{"compound": "Ru3Co", "space_group": "P-6m2", "method": "GGA-PBE", "density of states N(E) averaged over approximately E_F ± 0.2 eV [states/eV per atom]": 0.925, "average Fermi velocity [10⁵ m/s]": 4.594, "spin polarisation near the Fermi level [%]": -15.09, "largest single-site spin moment (m_max) [μB]": 1.334}
{"compound": "cubic perovskite PbSnO3", "space_group": "Pm-3m", "system": "at 3 GPa", "method": "MS2", "remark": "doubtful", "hole effective mass (harmonic mean over directions) [m0]": 1.422}
{"compound": "In2ClI", "space_group": "Amm2", "system": "uniaxial strain ε = +0.75% along [010]", "method": "HSE06@PBE", "calculated minimum direct band gap [eV]": 1.673}
{"compound": "CdCuSn2O6", "space_group": "R3", "method": "GGA-PBEsol", "net magnetization [μB/atom]": 0.10}
{"compound": "HgZnSSe", "space_group": "R3m", "system": "biaxially strained by +1% in the (0001) plane", "method": "LDA", "cell volume per atom [Å³ per atom]": 23.4}
{"compound": "Cu3CTe", "space_group": "Pmmm", "method": "GGA-PBE", "mass per unit volume [g/cc]": 6.996, "mean distance to the closest neighbouring atom [Å]": 2.132, "lattice constant a [Å]": 3.100, "unit cell dimension b [Å]": 3.859, "c-axis length [Å]": 6.552, "mean distance d_avg of the 6 nearest atoms from the Te site [Å]": 2.882}
{"compound": "W3Mo3B2P2", "space_group": "Amm2", "system": "biaxially strained by +1% in the (001) plane", "method": "GGA-PBEsol", "first-shell W bond distance (max.) [Å]": 3.102, "out-of-plane strain normal to (001) [%]": -0.757}
{"compound": "SiGe", "space_group": "Ama2", "system": "+2% uniaxial strain along [010], other dimensions held", "method": "GFN1-xTB (tight binding)", "softest optical mode frequency at q = 0 (negative if unstable) [1/cm]": 62.67}
{"compound": "ZrNb2IrSi4", "space_group": "Pm", "method": "GGA-PBEsol", "calculated bandgap [eV]": 0.00}
{"compound": "TaNbP4", "space_group": "Cm", "method": "PET-OMat-S (machine-learned potential)", "cell volume per atom [Å³ per atom]": 16.2}
{"compound": "Hg2ZnSTe2", "space_group": "P3m1", "method": "MACE-MPA-0 (machine-learned potential)", "cell volume per atom [Å³ per atom]": 31.5}
{"compound": "CoNiIn2", "space_group": "P4/mmm", "system": "biaxially strained by -0.8% in the (001) plane", "method": "GGA-PBEsol", "net magnetization [μB/atom]": 0.16}
{"compound": "LaMn2O4", "space_group": "C2/c", "method": "r²SCAN", "net magnetization [μB/atom]": 0.00}
{"compound": "HfPd4Te5Se5", "space_group": "P3m1", "method": "rev-vdW-DF2", "cell volume per atom [Å³ per atom]": 23.3}
{"compound": "BiScO3", "space_group": "R3m", "method": "LDA", "calculated bandgap [eV]": 2.42}
{"compound": "HfSi2N4", "space_group": "Pm", "method": "GGA-PBEsol", "mean distance d_avg of the 4 nearest atoms from the Hf site [Å]": 2.000}